Calculated properties

MgCrAs2 [P-3m1] by DFT (r2SCAN) → max. atomic moment 2.78 Bohr magnetons, magnetization 0.40 T, absolute spin polarisation at the Fermi level 34 %, energy of the lowest non-ferromagnetic order relative to the ferromagnetic state 7 meV per magnetic atom
cubic arsenic(III) oxide by r2SCAN+D4 → mass density 3.96 g/cc, ΔE vs. competing phases 9 meV/atom; vs expt.: density = 3.865 g/cm³ (cubic)
cadmium(II) sulfate [Cmcm, no. 63] by r2SCANh → computed bandgap energy 4.81 eV
Ca2NiF7 [C2/m, no. 12] by r2SCAN+U → magnetization M 0.00 μ_B/atom
LiCaC2N [P63mc] by r2SCAN+rVV10 → mass density 2.24 g/cc, ΔE vs. competing phases -31 meV/atom, energy of cohesion 5.36 eV/atom
V4Ni2ZnB4 [Immm, no. 71] by DFT (r2SCAN) → mass density 6.72 g/cc, energy of cohesion 5.58 eV/atom, total DOS at the Fermi energy 0.56 per eV per atom
Li2AuSCl [Pnma] by DFT (r2SCAN) → magnetization M 0.00 μ_B/atom
CsCr2Br7 [Fdd2, no. 43] by DFT (PBE) → max. atomic moment 2.70 Bohr magnetons, magnetization 0.22 T, energy of the lowest non-ferromagnetic order relative to the ferromagnetic state 1 meV per magnetic atom